Computed values

monoclinic NaLi2Sc3N3Cl3 [#8], (010) biaxial strain, ε∥ = +2.4%, ε⊥ = 0
functional: GGA-PBEsol
E_strained − E_unstrained: 7.348 meV per atom
⟨σ∥⟩ (tension positive): 3.137 GPa